Simulation summary

Within PBEsol, CsRbBrI (I4/mmm) is found to have a formation energy of -1.75 eV per atom.
zinc blende GaSb (F-43m) was studied in LDA (remark: doubtful: it includes the strain energy of another functional's geometry), where its formation energy equals -0.13 eV per atom. Measurements on GaSb (F-43m) find a formation enthalpy of -0.217 eV/atom (298 K).
HfZrS4 (Imma) was studied in PET-MAD-S 1.6 (machine-learned potential), where its formation energy equals -1.83 eV per atom.
Within PBEsol, NbTiCN (R3m) is found to have a formation energy of -1.21 eV per atom.
Ga4In2AsP5 (Cm) was studied in PBEsol, where its formation energy equals -0.30 eV per atom.
GeBi2Te4 (R3m) was studied in rev-vdW-DF2, where its formation energy equals -0.18 eV per atom. In experiments on GeBi2Te4 (R-3m), the formation enthalpy is -149.8 kJ/mol (298 K, EMF).
InAl5Ga6As3Sb9 (Cm) was studied in PET-OMat-S (machine-learned potential), where its formation energy equals -0.19 eV per atom.
GaInAl10N12 (C2/m) was studied in SevenNet-l3i5 (machine-learned potential), where its formation energy equals -0.96 eV per atom.
Within r2SCAN+D4, In2TeSe (R3m) is found to have a formation energy of -0.54 eV per atom.
Cu5Pt2NiCo4 (Pmm2) was studied in PET-OMat-S (machine-learned potential), where its formation energy equals 0.04 eV per atom.
Zn2TiTa3Si2 (Fmm2) was studied in MACE-MPA-0 (machine-learned potential), where its formation energy equals -0.20 eV per atom.
Within optB86b-vdW, a sheet of PbSiAs2 (R3m) (1 layer) (remark: doubtful: it includes the strain energy of another functional's geometry) is found to have a formation energy of 0.20 eV per atom.